DFT results

Task: estimate the r²SCAN+D3(BJ) result for Cu₂InO₁₆ScW₄ [C2].
Answer: hole conductivity effective mass (directional harmonic mean) 2.535 m₀, maximum zone-centre phonon frequency ω_max of the modelled cell 873.9 cm^-1 and mixing energy relative to CuInW₂O₈ and CuScW₂O₈ in the C2/c structure 0.401 meV atom⁻¹

Task: estimate the r²SCAN result for ordered Cd₀.₂₅Hg₀.₅Mg₀.₂₅S [Cm].
Answer: hole conductivity effective mass (directional harmonic mean) 0.321 m₀

Q: What does r²SCAN give for BaSe₆Ta₂ [P3̄1m]?
A: The hole conductivity effective mass (directional harmonic mean) is 0.525 m₀.

Task: estimate the HSE result for CsGeS₂Te [P1] (remark: doubtful).
Answer: hole conductivity effective mass (directional harmonic mean) 0.827 m₀